DFT results

* Y₃PdIn₂Al₃ (P6̄2m): r²SCAN formation energy -0.74 eV per atom
* Ta₆Mo₅Co (Immm), (001) slab, 20.2 Å slab: HSE06 work function 4.80 eV